First-principles data

[r2SCAN+U shifted to the HSE06 gap] Na3UF7 [Cm]: real part of the refractive index at 589 nm with the electric field 19° off the a axis = 1.43, real part of the refractive index at 589 nm with the electric field 11° off the b axis = 1.44, n at 589 nm along the indicatrix axis 18° from the crystallographic c axis = 1.45
[r2SCAN shifted to the HSE06 gap + SOC] trigonal Rb2Y2Te3S [P3m1, #156]: n(E ⊥ c) at 589 nm = 2.79, refractive index nc at 589 nm = 2.53
[r2SCAN+rVV10 shifted to the HSE06 gap] monoclinic Ho3NTe3 [P21/c, #14]: b-axis refractive index at 589 nm = 3.19, n at 589 nm along the indicatrix axis 5° from the crystallographic c axis = 3.44, refractive index at 589 nm nearly normal to the bc plane = 3.71
[r2SCAN shifted to the HSE06 gap + SOC] orthorhombic BiTaO4 (bismuth tantalate) [Pnc2, #30]: refractive index along the a axis at 589 nm = 2.52, b-axis refractive index at 589 nm = 2.41, refractive index nc at 589 nm = 2.26